Simulation summary

HSE06 gives the ZrTa2WC4(11-20) surface (space group #160) (t_film = 4.7 Å) (remark: doubtful: it includes the strain energy of another functional's geometry) a surface energy of 3.42 J/m².

r²SCAN predicts that Sn substituting for Hf (next to 1 C and 4 N) in Hf8C3N4 (space group C2/m) (1 in 16) (remark: doubtful: the result may have an error that comes from the set-up or the analysis) has an average of the 5 shortest interatomic distances from the doping site of 2.562 Å.

PBEsol predicts that TaMoRuCo5 (space group Amm2) has an E_form of -0.16 eV/atom.

HLE17 gives an isolated sheet of RhPCl2 (space group #156) (number of layers: 1) (remark: doubtful) an ionization energy of 8.95 eV.

PBEsol gives the SrZn2(10-10) surface (space group #194) (t_film = 10.0 Å) a surface energy of 0.61 J/m².

PET-MAD-S 1.6 (machine-learned potential) gives HfTiPd4Al2 (space group P-6m2) an elastic tensor component C44 of 41.69 GPa, a Poisson's ratio (Voigt–Reuss–Hill average) of 0.333, a polycrystalline longitudinal sound velocity of 5.072 km/s, a S-wave velocity of the polycrystalline material of 2.536 km/s and a Debye temperature from elastic constants of 334.3 K.

N12-SX predicts that the (11-20) surface of NaAcTe2 (space group R-3m) (4.7 Å film) (remark: doubtful: it includes the strain energy of another functional's geometry) has a surface energy of 0.44 J/m².

PBEsol predicts that Cs replacing Ba (next to 8 As and 6 Pd) in Ba2Pd3As3 (space group #71) (1/8 substitution) has a substitutional energy of 2.69 eV.

PBEsol gives Lu replacing Sc (next to 8 Co) in Sc4RuCo3 (space group #123) (1/16 substitution) an a of 3.112 Å, a cell parameter along the c axis of 12.37 Å, an average of the 8 shortest interatomic distances from the doping site of 2.713 Å and a volume change per atom of 0.783 %.

HSE06 gives a neutral Ni self-interstitial in Ni4Ag3In3 (space group #164) (supercell size: 30 atoms) an electronic density of states near the Fermi level (within about 0.4 eV) of 0.378 states/eV per atom.

HSE06 gives the ZrNi2In5(100) surface (space group #139) (t_film = 8.6 Å) a work function Φ of 4.29 eV.

WC gives Zr replacing Ta in TaAu5 (space group #38) (1/6 substitution) an electronic density of states near the Fermi level (within about 0.4 eV) of 0.502 states/eV per atom.